Calculated properties

[r²SCAN] double perovskite NaLa₂OsO₆, T = 600 K: lattice thermal conductivity (a) = 1.8 W/(m K), lattice thermal conductivity (b) = 1.6 W/(m K), lattice thermal conductivity (c) = 1.8 W/(m K)
[r²SCAN+U] Mg2 Mn1 Nb2 O8 (space group C2/c), T = 600 K: median free path (heat carriers) = 10 nm, median speed (heat carriers) = 3.1 km/s, median lifetime (heat carriers) = 2.9 ps
[r²SCAN] As2 Mg1 O8 Zn2 (space group P2₁/c): static permittivity = 7.5
[r²SCAN] double perovskite Sr₂GdSbO₆, T = 300 K: lattice thermal conductivity (a) = 3.0 W/(m K), lattice thermal conductivity (b) = 3.1 W/(m K), lattice thermal conductivity (c) = 3.0 W/(m K)
[r²SCAN] Pt1 S1 Sb1 (space group P2₁3): mean linear thermal expansion (100 K) = 5.6 ppm/K, mean linear thermal expansion (200 K) = 8.1 ppm/K, mean linear thermal expansion (300 K) = 8.8 ppm/K, mean linear thermal expansion (400 K) = 9.1 ppm/K, mean linear thermal expansion (500 K) = 9.2 ppm/K, mean linear thermal expansion (700 K) = 9.4 ppm/K
[r²SCAN+rVV10] Al2 As1 Sb1 (space group P-4m2): thermal pressure at 300 K (a) = 0.89 MPa/K, thermal pressure at 300 K (b) = 0.89 MPa/K, thermal pressure at 300 K (c) = 0.86 MPa/K
[r²SCAN] Na2W2O7 (space group Cmc21): static permittivity = 93.7 [observed: Na2W2O7 (Cmce): static permittivity = 8.1 (ceramic, microwave frequency)]
[r²SCAN] B1 ZrC: highest phonon frequency = 673 cm-1, mean phonon frequency = 372 cm-1, Debye temperature of the mean phonon frequency = 714 K, widest phonon gap = 74 cm-1, zero point energy = 69.2 meV/atom, isochoric specific heat at 298 K = 0.364 J/(g K) [observed: Debye temperature = 690 K (NaCl type, from elastic constants)]